Calculated properties

Task: estimate the r2SCAN+rVV10 result for CaPaBr$_{6}$ in C2/m.
Answer: magnitude of the Pa spin magnetic moment with spin-orbit coupling 0.89 μB and total spin moment M$_{spin}$ with spin–orbit coupling (SOC) 0.93 μB per formula unit

Task: estimate the r2SCAN+rVV10 result for C$_{6}$H$_{20}$CuN$_{4}$O$_{6}$ in P-1.
Answer: VB1–VB2 splitting in the spin channel of the VBM 0.97 eV and energy spacing ΔE between the α- and β-spin valence-band tops 0.47 eV